Calculated properties

[r2SCAN] Ca₆NbO₈ [Fm3̄m, no. 225], neutral V_O (5-fold site), 30-atom supercell, referenced to the pure elements: energy of formation = 6.9 eV
[PET-OMAD-S (machine-learned potential)] AgIn₂ [Fm3̄m, no. 225], neutral In_Ag, 24-atom cell, In-rich growth conditions: energy of formation = 0.3 eV
[r2SCAN] BaPtBi [P6̄m2, no. 187], neutral V_Pt, 24-atom supercell, referenced to the pure elements: energy of formation = 0.7 eV
[HSE06] ScAl₅N₆ [P31m, no. 157], neutral V_Al (site 2 of 2), 36-atom supercell, referenced to the pure elements: energy of formation = 10.1 eV
[PET-OMat-S (machine-learned potential)] ZrPd₁₄Au [P4/mmm, no. 123], neutral Au_Pd (site 5 of 5), 32-atom supercell, referenced to the pure elements: energy of formation = -0.1 eV
[PET-OMat-S (machine-learned potential)] La3Ga3Al [P-1], neutral Al vacancy, 28-atom cell, from the pure elements: energy of formation = 1.7 eV
[MS0] MoPd₂Ge₃ [Pmc2₁, no. 26], neutral Mo_Pd (5-fold site), 24-atom supercell, referenced to the pure elements (remark: doubtful: it includes the strain energy of another functional's geometry): energy of formation = 2.4 eV
[MS-B86bl] Y₃PS₂ [P3̄m1, no. 164], neutral Pᵢ, 24-atom supercell, referenced to the pure elements (remark: doubtful: it includes the strain energy of another functional's geometry): energy of formation = 2.6 eV
[HSE06] Y3NiGa3Sn2 [P31m], neutral Sn vacancy, 27-atom cell, from the pure elements (remark: doubtful: it includes the strain energy of another functional's geometry): energy of formation = 1.5 eV
[SevenNet-l3i5 (machine-learned potential)] TiMo6Co [C2/m], neutral Co-on-Mo antisite (next to 2 Co, 10 Mo and 2 Ti), 24-atom cell, from the pure elements: energy of formation = 0.2 eV
[PBEsol] Rh₆CuAl₅ [C2/m, no. 12], neutral Cu_Rh (next to 6 Al and 2 Cu), 36-atom supercell, referenced to the pure elements: energy of formation = 1.3 eV
[BEEF-vdW] Sc₃FeC₃ [Cmcm, no. 63], neutral V_Fe, 28-atom supercell, referenced to the pure elements (remark: doubtful: it includes the strain energy of another functional's geometry): energy of formation = 4.3 eV
[PBEsol] CdZnGeO₄ [I2₁2₁2₁, no. 24], neutral V_Ge, 28-atom supercell, referenced to the pure elements: energy of formation = 10.9 eV
[PBEsol] Zr₆PtIn [Pm3̄, no. 200], neutral V_Pt, 32-atom supercell, referenced to the pure elements: energy of formation = 4.9 eV
[PBEsol] RhCo₈ [I4/mmm, no. 139], neutral V_Co (next to 11 Co and 1 Rh), 27-atom cell, Rh-rich growth conditions: energy of formation = 2.0 eV
[r2SCAN] TaW2Mo [F-43m], neutral Ta vacancy, 32-atom cell, from the pure elements: energy of formation = 4.6 eV
[SOGGA] BaAu11Zn [P-1], neutral Au vacancy (next to 10 Au), 26-atom cell, from the pure elements (remark: doubtful: it includes the strain energy of another functional's geometry): energy of formation = 1.1 eV
[SevenNet-0 (machine-learned potential)] Ba₃Ti₂PbO₉ [P3̄m1, no. 164], neutral V_Ba (site 2 of 2), 30-atom supercell, referenced to the pure elements: energy of formation = 7.8 eV
[HSE06] SnGe₇Se₃Te₅ [Pm, no. 6], neutral V_Ge (site 4 of 7), 32-atom supercell, referenced to the pure elements (remark: doubtful: it includes the strain energy of another functional's geometry): energy of formation = 0.5 eV
[OFR2] As2SSe2 [R-3m], neutral As-on-S antisite, 35-atom cell, from the pure elements (remark: doubtful: it includes the strain energy of another functional's geometry): energy of formation = 1.0 eV
[r²SCAN+D3(BJ)] CaZn₂ [P6₃/mmc, no. 194], neutral V_Zn (12-fold site), 36-atom cell, Zn-rich growth conditions: energy of formation = 1.3 eV
[r²SCAN+D3(BJ)-ATM] V₆WO₁₂ [R3̄, no. 148], neutral v_O (4-fold site), 38-atom supercell, referenced to the pure elements: energy of formation = 5.2 eV
[r²SCAN+rVV10] Zn₃S₂Se [Pm, no. 6], neutral V_S (site 1 of 4), 24-atom supercell, referenced to the pure elements: energy of formation = 4.3 eV
[SevenNet-l3i5 (machine-learned potential)] TaMoFe₄ [F4̄3m, no. 216], neutral Fe_Ta, 24-atom supercell, referenced to the pure elements: energy of formation = 1.3 eV
[PET-OMat-S (machine-learned potential)] CsCrVCl₆ [P312, no. 149], neutral Liᵢ, 27-atom supercell, referenced to the pure elements: energy of formation = -1.7 eV
[r²SCAN+SOC] Ba₂Au₃Sn₄As [P4̄m2, no. 115], neutral V_Sn (site 2 of 3), 30-atom supercell, referenced to the pure elements (remark: doubtful: it includes the strain energy of another functional's geometry): energy of formation = 1.0 eV
[HSE06+D3(BJ)] In₃GaSe₂S₂ [Pm, no. 6], neutral In_Ga (next to 1 In and 3 S), 32-atom supercell, referenced to the pure elements (remark: doubtful: it includes the strain energy of another functional's geometry): energy of formation = 0.0 eV
[mBEEF] CoPtNiSi3 [R3m], neutral Si vacancy (next to 1 Co, 3 Ni, 3 Pt and 3 Si), 24-atom cell, from the pure elements (remark: doubtful: it includes the strain energy of another functional's geometry): energy of formation = 2.2 eV
[PBEsol] SbVO₄ [I4₁md, no. 109], neutral v_O (next to 1 Sb and 2 V), 24-atom supercell, referenced to the pure elements: energy of formation = 3.5 eV
[LDA] MgScNi₄ [F4̄3m, no. 216], neutral Sc_Ni, 24-atom supercell, referenced to the pure elements (remark: doubtful: it includes the strain energy of another functional's geometry): energy of formation = 0.5 eV
[r2SCAN] Zr₃NbAl₂C₂ [P3m1, no. 156], neutral Zr_Nb, 32-atom supercell, referenced to the pure elements: energy of formation = -0.4 eV
[rVV10] AgCuS6 [P-1], neutral Ag-on-Cu antisite, 32-atom cell, from the pure elements: energy of formation = 0.4 eV